Computed values

Li4SrSe2Br2 (space group P4/mmm) (+1.5% uniaxial strain along [110], other dimensions held) was studied in DFT-PBE, where its average electron effective mass equals 0.45 m₀.

Within DFT-PBE, Ge<sub>2</sub>PdSrZn (space group I-4m2) is found to have an E<sub>form</sub> of -0.55 eV per atom.

Within DFT-PBE, TaNb3C2N2 (space group R-3m) is found to have a calculated band gap of 0.00 eV.

ScPb2TaO6 (space group Amm2) was studied in DFT-r2SCAN (remark: doubtful), where its average electron effective mass equals 0.83 m₀.

Within DFT-PBE, BNi<sub>3</sub>Si (space group I4/mcm) is found to have a net spin moment of 0.00 μ_B/atom.

Within DFT-PBEsol, Ba3ZrTi2O9 (space group P4/mmm) (remark: doubtful) is found to have a directionally averaged hole effective mass (harmonic mean) of 1.245 m₀.

Within AM05, CGe<sub>7</sub> (space group P-43m) (biaxially strained by +3% in the (001) plane) is found to have an electronic density of states near the Fermi level (within about 0.2 eV) of 0.105 states/eV per atom.

sodium tantalate (space group Cmcm) was studied in DFT-PBE (remark: without LO-TO splitting), where its maximum zone-center phonon frequency (no LO-TO splitting) equals 874 cm^-1.

Within PET-OMat-S (machine-learned potential), AgF<sub>6</sub>MnRb<sub>2</sub> (space group Fm-3m) (uniaxial strain ∥ [111]: +1.6%) is found to have an E<sub>strained</sub> − E<sub>unstrained</sub> of 0.552 meV atom⁻¹ and a uniaxial stress (tension positive) of 0.646 GPa.

Cd<sub>2</sub>SSe<sub>2</sub>Zn (space group Cm) was studied in DFT-PBEsol, where its volume equals 25.0 Å³ per atom.

AlF<sub>5</sub>Ni (space group C2/m) (+1.6% equibiaxial strain in (001), other strain components zero) was studied in DFT-PBEsol, where its avg. NN distance r<sub>NN</sub> equals 1.823 angstrom, its shortest Al–neighbor distance in the first coordination shell equals 1.778 angstrom and its largest Al–ligand distance in the first coordination shell equals 1.864 angstrom.

B4AlNP4 (space group R3m) was studied in r²SCAN+rVV10, where its calculated lowest direct bandgap equals 2.268 eV.

ordered W<sub>0.5</sub>Mo<sub>0.5</sub>Te<sub>2</sub> (space group P-3m1) was studied in PET-OMat-S (machine-learned potential) (remark: doubtful: it includes the strain energy of another functional's geometry), where its E<sub>form</sub> equals -0.17 eV per atom.

Within DFT-r2SCAN, GdRu2Ge2 (space group #139) is found to have an electronic density of states near the Fermi level (within about 0.2 eV) of 0.509 states/eV per atom and a maximum spin magnetic moment on a single atom of 6.831 μB.

Within DFT-PBEsol, anatase hafnium oxide is found to have a lowest optical-branch frequency at the BZ center (negative for an imaginary mode) of 117.5 cm^-1, an average electronic part of the relative permittivity of 4.140, an isotropically averaged refractive index n(λ → ∞) of 2.035 and a birefringence (n<sub>e</sub> − n<sub>o</sub>) of -0.025. In the lab, HfO2 (phase not stated) shows an electronic permittivity of 4 (from refractive index squared) and a refractive index of 1.95 (infrared).

Within DFT (LDA), FeCoPtNi (space group Pmmm) (+2% uniaxial strain along [010]) is found to have a calculated band gap of 0.00 eV.